Calculated properties

DFT-r2SCAN run on monoclinic Os₃As₂S₄ (space group P2₁) finished: formation energy of the most stable exchange antisite pair = 5.16 eV
r²SCAN+rVV10 run on tetragonal ZnIn₂SiP₄ (space group I4̄2m), (110)-oriented surface finished: specific surface energy = 0.95 J/m2